Calculated properties

Crystal; System; Method; Remark; Surface stress along the 7.86 Å cell edge (tensile positive) [N/m]; Diagonal component of the surface stress tensor perpendicular to the 7.86 Å lattice vector (tension taken as positive) [N/m]; Shear surface stress along the 7.86 Å cell edge (absolute value) [N/m]
a free-standing (01-11) film of 6 cation layers cut from hexagonal (P-3m1) La2O3; indexed on a 3.9 × 3.9 × 6.1 Å cell, 2×1 cell, with 1 × (O replaced by 2 Cl) on each face per 55 Å² cell; r2SCAN+rVV10; not checked against measurements; 1.25; 0.07; 0.20